Computed values

CW2 in P-31m, Ga hopping between interstitial positions
functional: r²SCAN
remark: not checked against measurements
migration energy in the (001) plane: 1.27 eV
migration barrier in all three dimensions: 2.36 eV
highest saddle-point energy along the Ga diffusion path relative to bulk Ga: 5.99 eV

vacancy-mediated diffusion of substitutional Si paired with a vacancy on the Rh sublattice along the Σ3 (112)[1-10] symmetric tilt boundary of CsCl-type RhAl
functional: RPBE
remark: not checked against measurements; the defect's lowest form includes an antisite, and might come apart; a path might leave an antisite behind
Em along [1-10]: 3.17 eV
Em along [11-1]: 3.30 eV
lowest-direction migration energy relative to bulk: 0.07 eV
migration barrier in the easiest direction minus the bulk's, plus the segregation energy: -1.39 eV

diffusion of the pair of substitutional Al and a vacancy on Ta sites along the (11-21) twin boundary in WC-type TaN
functional: r²SCAN
remark: not checked against measurements
Em along [1-100]: 3.12 eV
Em along [11-2-6]: 3.12 eV

C2SiTi3 in P63/mmc, vacancy-mediated La diffusion, on the Si sublattice, in a pair with one Si vacancy
functional: optB86b-vdW on r2SCAN geometries
remark: not checked against measurements; activation energies built on it missed their lab check
migration energy in the (001) plane: 0.71 eV
peak energy of the highest impurity–vacancy exchange step, measured from the most strongly bound impurity–vacancy pair: 0.39 eV

NbB2 in P6/mmm, Ga migration by the interstitial mechanism
functional: PBEsol on r2SCAN geometries
remark: not checked against measurements
migration barrier in all three dimensions: 3.73 eV
highest saddle-point energy along the Ga diffusion path relative to bulk Ga: 12.08 eV
E_int − E_min, with E_int for the true interstitial and E_min for the lowest-energy form, on a host site: 3.45 eV
migration barrier for purely interstitial diffusion, without occupying a host lattice site: 0.27 eV

AlRu in Pm-3m, vacancy-mediated Au diffusion, starting from Au_Al + V_Al, lowest-energy pair with Au moved to the Ru site
functional: RPBE on r2SCAN geometries
remark: not checked against measurements; a structure wasn't relaxed in its final electronic state; the lowest pair isn't fully relaxed; a lower, disordered structure isn't counted; an upper bound; activation energies built on it missed their lab check
migration barrier in all three dimensions: 3.12 eV
peak energy of the highest impurity–vacancy exchange step, measured from the most strongly bound impurity–vacancy pair: 1.02 eV

diffusion of the pair of substitutional S and a vacancy on Si sites along the (113) twin boundary in C54 TiSi2, axes labelled shortest to longest as a, b, c
functional: GGA-PBEsol
remark: not checked against measurements
Em along [1-10]: 1.45 eV
migration energy barrier for the in-plane direction perpendicular to [1-10]: 1.68 eV
lowest-direction migration energy relative to bulk: 0.46 eV
migration barrier in the easiest direction minus the bulk's, plus the segregation energy: -1.37 eV

Al2Au in Fm-3m, vacancy-mediated Mg diffusion, on the Al sublattice, in a pair with one Al vacancy
functional: r²SCAN
remark: not checked against measurements; activation energies built on it missed their lab check
migration barrier in all three dimensions: 1.17 eV
peak energy of the highest impurity–vacancy exchange step, measured from the most strongly bound impurity–vacancy pair: 0.72 eV

Ti5Si3 in P63/mcm, Cd migration by the interstitial mechanism
functional: RPBE on r2SCAN geometries
remark: not checked against measurements; a structure wasn't relaxed in its final electronic state
Em along [001]: 1.33 eV
upper bound on the 3D migration barrier: 4.06 eV
highest saddle-point energy along the Cd diffusion path relative to bulk Cd: 3.76 eV
E_int − E_min, with E_int for the true interstitial and E_min for the lowest-energy form, on a host site: 0.53 eV
migration barrier for purely interstitial diffusion, without occupying a host lattice site: 0.80 eV

zinc-blende SZn, Cl hopping between interstitial positions, path: the lowest for long-range travel, charge +1
functional: GGA-PBEsol
remark: not checked against measurements
diffusion barrier: 0.66 eV

AlCV2 in P63/mmc, vacancy-mediated Ga diffusion, on the Al sublattice, in a pair with one Al vacancy
functional: optB86b-vdW on r2SCAN geometries
remark: not checked against measurements; activation energies built on it missed their lab check
migration energy in the (001) plane: 0.74 eV
peak energy of the highest impurity–vacancy exchange step, measured from the most strongly bound impurity–vacancy pair: 0.60 eV

Ni2Si in Pnma, vacancy-mediated Mg diffusion, substitutional on the Ni site, paired with a Ni vacancy, b < a < c setting
functional: PBEsol on r2SCAN geometries
remark: not checked against measurements; activation energies built on it missed their lab check
Em along [100]: 1.57 eV
upper limit of the migration energy within the (001) plane: 1.69 eV
upper bound on the 3D migration barrier: 1.87 eV
peak energy of the highest impurity–vacancy exchange step, measured from the most strongly bound impurity–vacancy pair: 1.32 eV

CMo in P-6m2, vacancy-mediated Pd diffusion, on the Mo sublattice, in a pair with one Mo vacancy
functional: PBEsol on r2SCAN geometries
remark: not checked against measurements; activation energies built on it missed their lab check
migration energy in the (001) plane: 3.38 eV
upper bound on the 3D migration barrier: 3.67 eV
peak energy of the highest impurity–vacancy exchange step, measured from the most strongly bound impurity–vacancy pair: 3.08 eV

diffusion of the pair of substitutional Mg and a vacancy on Al sites in bulk L12 Al3Sc
functional: RPBE
remark: not checked against measurements
migration barrier Em: 0.95 eV

NiSi2 in Fm-3m, Zn migration by the vacancy mechanism, on Si's site, paired with a vacancy of Si
functional: RPBE on r2SCAN geometries
remark: not checked against measurements; an upper bound; activation energies built on it missed their lab check
migration barrier in all three dimensions: 1.23 eV
peak energy of the highest impurity–vacancy exchange step, measured from the most strongly bound impurity–vacancy pair: 0.81 eV

Ti2CN in I41/amd, Cr migration by the vacancy mechanism, an ordered alloy, on Ti's site, paired with a vacancy of Ti
functional: PBEsol on r2SCAN geometries
remark: not checked against measurements; activation energies built on it missed their lab check
migration barrier in all three dimensions: 4.20 eV
peak energy of the highest impurity–vacancy exchange step, measured from the most strongly bound impurity–vacancy pair: 3.91 eV